Calculated properties

Calculations on Ga₃In₃P₄Sb₂ in P3m1 with PET-MAD-S 1.6 (machine-learned potential) yield a lowest q = 0 optical phonon frequency ν_opt (minus sign if imaginary) of 28.12 cm-1.
With GGA-PBEsol, we obtain for BiLaO₂Br₂ in P4mm a lowest q = 0 optical phonon frequency ν_opt (minus sign if imaginary) of 55.89 cm-1, a direction-averaged optical dielectric constant of 6.063, an average κL at room temperature of 2.489 W/(m·K), a basal-plane (⊥ c) lattice thermal conductivity at room temperature of 3.386 W/(m·K), a lattice contribution to the c-axis thermal conductivity at room temperature of 0.694 W/(m·K) and an isotopically pure lattice thermal conductivity κ_pure at room temperature, averaged over x, y and z of 2.499 W/(m·K).
With GFN1-xTB (tight binding), we obtain for Al₂Ga₄P₅Sb in P3m1 a lowest q = 0 optical phonon frequency ν_opt (minus sign if imaginary) of 24.26 cm-1.
With GGA-PBEsol, we obtain for Be₂BaP₂ in I4/mmm a lowest q = 0 optical phonon frequency ν_opt (minus sign if imaginary) of 109.8 cm-1.
With MACE-MPA-0 (machine-learned potential), we obtain for Ba2Au2Sn in Immm (+3% biaxial strain in the (100) plane) a lowest q = 0 optical phonon frequency ν_opt (minus sign if imaginary) of 45.46 cm-1.
With optB88-vdW, we obtain for HfSeTe in P3m1 a lowest q = 0 optical phonon frequency ν_opt (minus sign if imaginary) of 86.61 cm-1.
With GGA-PBEsol, we obtain for Al₂CaTe₄ in P4/nbm (+0.5% isotropic strain within the (001) plane) a lowest q = 0 optical phonon frequency ν_opt (minus sign if imaginary) of 49.26 cm-1.
With r²SCAN, we obtain for B₄PAs₂Sb in Pmm2 a lowest q = 0 optical phonon frequency ν_opt (minus sign if imaginary) of 142.4 cm-1, an average κL at room temperature of 170.7 W/(m·K) and an isotopically pure lattice thermal conductivity κ_pure at room temperature, averaged over x, y and z of 192.3 W/(m·K).
With GGA-PBEsol, we obtain for In3Al2SbAs4 in R3m a lowest q = 0 optical phonon frequency ν_opt (minus sign if imaginary) of 27.25 cm-1, an average κL at room temperature of 7.521 W/(m·K), a basal-plane (⊥ c) lattice thermal conductivity at room temperature of 9.447 W/(m·K) and an isotopically pure lattice thermal conductivity κ_pure at room temperature, averaged over x, y and z of 7.529 W/(m·K).
Calculations on Ba₂AsI in R-3m with SG4 yield a lowest q = 0 optical phonon frequency ν_opt (minus sign if imaginary) of 55.70 cm-1.
With DFT-LDA, we obtain for Zn₃MgS₂Te₂ in R3m a lowest q = 0 optical phonon frequency ν_opt (minus sign if imaginary) of 19.01 cm-1.
With GGA-PBEsol, we obtain for Zn₃CdS₃Te in P3m1 a lowest q = 0 optical phonon frequency ν_opt (minus sign if imaginary) of 37.30 cm-1.
Calculations on SrBa₂O₃ in Cmcm (P = 6 GPa) with GGA-PBEsol yield a lowest q = 0 optical phonon frequency ν_opt (minus sign if imaginary) of 97.84 cm-1, a direction-averaged optical dielectric constant of 4.620 and a n∞ (orientational average) of 2.150.
With HSE, we obtain for PbLaAuSeTe2 in Cmcm a lowest q = 0 optical phonon frequency ν_opt (minus sign if imaginary) of -30.93 cm-1.
Calculations on Ni₂LaCaAs₂ in P-3m1 with GGA-PBEsol yield a lowest q = 0 optical phonon frequency ν_opt (minus sign if imaginary) of 74.97 cm-1, a phonon resistivity ρph perpendicular to c at room temperature of 13.45 μΩ cm, an electron-phonon coupling constant λ of 0.194 and an electron mean free path at room temperature of 13.09 nm.
Calculations on CuBaF₄ in P4/mbm with PBE0 yield a lowest q = 0 optical phonon frequency ν_opt (minus sign if imaginary) of 37.24 cm-1.
Calculations on PtSnS₂Se₂ in P-3m1 (+1% isotropic strain within the (0001) plane) with rVV10 yield a lowest q = 0 optical phonon frequency ν_opt (minus sign if imaginary) of 32.37 cm-1.
With HSE, we obtain for BaSr2SnC in P4/mmm a lowest q = 0 optical phonon frequency ν_opt (minus sign if imaginary) of 67.45 cm-1.
Calculations on Bi₃CdN in Pm-3m with AM05 yield a lowest q = 0 optical phonon frequency ν_opt (minus sign if imaginary) of -120.5 cm-1.
With r²SCAN, we obtain for Cd₄ZnS₂Te₃ in R3m a lowest q = 0 optical phonon frequency ν_opt (minus sign if imaginary) of 22.27 cm-1, an average κL at room temperature of 3.324 W/(m·K), a basal-plane (⊥ c) lattice thermal conductivity at room temperature of 3.838 W/(m·K) and an isotopically pure lattice thermal conductivity κ_pure at room temperature, averaged over x, y and z of 3.374 W/(m·K).
Calculations on EuMn2Sb2 in P-3m1 with PET-OMat-S (machine-learned potential) (remark: not the ground state) yield a lowest q = 0 optical phonon frequency ν_opt (minus sign if imaginary) of 54.79 cm-1.
With r²SCAN, we obtain for Al₂NP in P3m1 a lowest q = 0 optical phonon frequency ν_opt (minus sign if imaginary) of 87.90 cm-1.
With HSE, we obtain for PtRhMo₂ in Pmmm a lowest q = 0 optical phonon frequency ν_opt (minus sign if imaginary) of 116.0 cm-1.
Calculations on Al₂Ca₃As₄ in C2/c (biaxially strained by +2.4% in the (010) plane, cell otherwise fixed) with GGA-PBEsol yield a lowest q = 0 optical phonon frequency ν_opt (minus sign if imaginary) of 56.88 cm-1.
Calculations on omega-phase Ti (+0.75% uniaxial deformation along [0001]) with GGA-PBEsol yield a lowest q = 0 optical phonon frequency ν_opt (minus sign if imaginary) of 134.2 cm-1.
With r²SCAN, we obtain for Rh2CdPb3 in Fmmm a lowest q = 0 optical phonon frequency ν_opt (minus sign if imaginary) of -48.94 cm-1.
With GGA-PBEsol, we obtain for LaCaCsI₆ in P312 a lowest q = 0 optical phonon frequency ν_opt (minus sign if imaginary) of 12.49 cm-1, a direction-averaged optical dielectric constant of 3.320, a n∞ (orientational average) of 1.822 and an optical birefringence (extraordinary minus ordinary) of -0.101.
With r²SCAN, we obtain for Ni₂Ti₂GeSi in R3m (same cell size and shape as Ti₂Pt₂GeSi) a lowest q = 0 optical phonon frequency ν_opt (minus sign if imaginary) of 79.10 cm-1.
Calculations on Al₂Pd in Fm-3m (+1.2% isotropic strain within the (001) plane) with GGA-PBEsol yield a lowest q = 0 optical phonon frequency ν_opt (minus sign if imaginary) of 235.7 cm-1.
With GGA-PBEsol, we obtain for CdPbSrO₂Br₂ in Cm a lowest q = 0 optical phonon frequency ν_opt (minus sign if imaginary) of 58.72 cm-1, a direction-averaged optical dielectric constant of 4.801 and a n∞ (orientational average) of 2.191.
Calculations on CuNi₇ in Fm-3m (same cell size and shape as Pd₇Cu) with PET-OMat-S (machine-learned potential) yield a lowest q = 0 optical phonon frequency ν_opt (minus sign if imaginary) of 53.14 cm-1.
With r2SCAN+rVV10, we obtain for GeS in P3m1 (+1% isotropic strain within the (0001) plane) a lowest q = 0 optical phonon frequency ν_opt (minus sign if imaginary) of 240.9 cm-1.